r2SCAN+rVV10 run on methylated amorphous SiO2 with 2.8 Si-CH3/nm² and 1.4 OH/nm² (model of SiOCH), reaction O-H* + Ru(tmm)(CO)3 → O-Ru(CO)3(tmm·H)* (Ru(tmm)(CO)3 = tricarbonyl(trimethylenemethane)ruthenium) at a full inhibitor layer of octylphosphonic acid (bound by OctPO3H2 + OH* → PC8H18O3* + H2O; 0.7 per nm²), 1.45 nm² cell (remark: one patch of a glass that a learned potential made; the slab may have a lower form) finished: reacting H-C distance at the transition state = 1.54 Å, reacting Ru-O distance at the transition state = 2.39 Å, reacting O-H distance at the transition state = 1.14 Å, reacting Ru-C distance at the transition state = 3.24 Å
one-shot HSE06 on r2SCAN+rVV10 orbitals and geometries run on a free-standing (101) film of 8 cation layers cut from polar orthorhombic (Pca21) Hf0.5Zr0.5O2, polar axis c, Hf and Zr in alternate planes, with 1 × (NH2⁻ added on the positive face and H⁺ added on the negative face) per 37 Å² cell (remark: not checked against measurements; sensitive to the arrangement of H; the k-mesh can miss a band edge) finished: electron affinity (from the bulk band edge, polarization's positive face) = 1.54 eV, electron affinity (from the bulk band edge, polarization's negative face) = 1.12 eV
r2SCAN+rVV10 run on free-standing (101) slab of nonpolar orthorhombic (Pbcn) HfO2 with 7 cation layers, indexed on a 4.9 × 5.7 × 5.2 Å cell, bare (remark: this method missed its lab check) finished: change from the bulk in the spacing between cation layers 1 and 2 (counted from the face with the higher vacuum level) = -31.8 %, change from the bulk in the spacing between cation layers 2 and 3 (counted from the face with the higher vacuum level) = 16.0 %, change from the bulk in the spacing between cation layers 3 and 4 (counted from the face with the higher vacuum level) = -3.7 %, change from the bulk in the spacing between cation layers 4 and 5 (counted from the face with the higher vacuum level) = -1.4 %, change from the bulk in the spacing between cation layers 5 and 6 (counted from the face with the higher vacuum level) = 11.0 %, change from the bulk in the spacing between cation layers 6 and 7 (counted from the face with the higher vacuum level) = -20.9 %
rev-vdW-DF2 run on Ir(MeCp)(cod) adsorbed on Ir(111) precovered with 0.6 (MeCp) per nm², 1.61 nm² cell, cod: 1,5-cyclooctadiene finished: net Bader charge on the adsorbate = 0.13 e, work function change on adsorption = -0.60 eV, highest harmonic wavenumber of the adsorbate = 3149 cm-1
r2SCAN ΔSCF on r2SCAN+rVV10 geometries run on clean Mo(110), Si atom (in SiH2; bonded to 2 H, and to 4 Mo of the surface) of the adsorbed product of the step SiH3* → SiH2* + H* (earlier: SiH4 dissociates at its bond to H), coverage 0.89 per nm² (remark: its lab check passed, but had no case like this; the product may have lower forms) finished: core-level Si 2p3/2 binding energy (from the Fermi level, calibrated to one measured line) = 99.11 eV
r2SCAN ΔSCF on r2SCAN+rVV10 geometries run on bare amorphous InGaZnO4, C atom (bonded to 2 O and C) of intact adsorbed acetic acid, coverage 0.86 per nm² (remark: not checked against measurements; one small patch, and a learned potential made the glass; at best metastable, as a reacted form is lower; less sure, as electrons probably drifted into a level that the hole pulls down) finished: core-level C 1s binding-energy shift (relative to C bonded to 2 O and C in gaseous AcOH) = -0.55 eV, final-state (screening) part of the C 1s shift (relative to C bonded to 2 O and C in gaseous AcOH) = -1.81 eV
rev-vdW-DF2 run on decomposition of surface-bound cyclo[CH(SiCl3)CHCHCHCH] to surface cyclopentadienyl and surface SiCl3 on CoSi2(111) terminated by Si finished: Si-C distance in the transition state (breaking bond) = 2.19 Å, magnitude of the transition state's imaginary frequency (rigid slab) = 44 cm-1, net Bader charge on the adsorbate in the transition state = -1.21 e, zero-point correction to the forward barrier = -0.06 eV
RPBE + harmonic transition-state theory on rescaled rev-vdW-DF2 geometries and vibrations run on inward hopping of C at the Ta (110) facet, 1.6 C atoms/nm², from its most stable site on the surface to that up to 2.15 Å deep finished: log10 of the rate constant in s⁻¹ (200 °C) = -1.3, log10 of the rate constant in s⁻¹ (300 °C) = 1.2, log10 of the rate constant in s⁻¹ (400 °C) = 2.9
HSE06 (partly with r2SCAN force constants) + T-matrix and Boltzmann transport run on diamond cubic silicon, substitutional Te dopant, charge +1, 1 unpaired electron, no free-carrier scattering, 1e20 defects/cm³, 300 K, relaxation-time approximation (remark: the same calculation in r2SCAN missed its lab check on dopants that give free carriers; leaves out scattering by the defect's spin or reorientation; from a small supercell, whose images affect the defect strongly) finished: phonon frequency (below which 50% of the heat is carried) = 1.4 THz, phonon mean free path (below which 50% of the heat is carried) = 980 nm
transition-state theory on r2SCAN+rVV10 run on clean Ru(0001), reaction Hf(MeCp)2Me(OMe) → C14H19HfO* + H* (by C-H scission; Hf(MeCp)2Me(OMe) = methoxo(methyl)bis(methylcyclopentadienyl)hafnium) at a full inhibitor layer of bis(dimethylamino)dimethylsilane (bound by SiMe2(NMe2)2 → SiC6H17N2* + ½ H2; 1.9 per nm²), less one molecule per cell,, 1.57 nm² cell, gas at 10 Pa (remark: not checked against measurements; assumes that the H is carried off; with estimated vibrations) finished: log10 of the net rate per site in s⁻¹, ignoring competing reactions (150 °C) = 4.1, log10 of the net rate per site in s⁻¹, ignoring competing reactions (250 °C) = 4.1, log10 of the net rate per site in s⁻¹, ignoring competing reactions (350 °C) = 3.8
r2SCAN+rVV10 run on one Sc atom on free-standing monolayer h-BN with a four-atom hole (one B and its three neighbours), where it lands, in a periodic sheet of 68 atoms finished: highest filled level relative to the vacuum (on the atom's side) = -3.45 eV, lowest empty level relative to the vacuum (on the atom's side) = -2.76 eV
PBEsol run on NiSi2, A step (close-packed, with a square microfacet) on the (111) surface, fluorite structure, unreconstructed, terrace ending in a whole Si-Ni-Si layer, one layer high, from the vicinal (223) surface with terraces 15.4 Å wide, third lowest-energy edge termination in PBEsol at midway chemical potentials, whose least coordinated atom is Ni with 4 neighbours, with 1 fewer Si atom per period than the crystal and its terraces would have, mean over the Si atoms with 6 neighbours within 2.80 Å finished: outward displacement from the bulk site (normal to the vicinal surface) = -0.11 Å, mean change in its bond lengths from the bulk = -2.0 %